Simulation summary

[RPA@r2SCAN] HfTa2SiC3 (space group R3m): formation energy from the elements = -0.45 eV/atom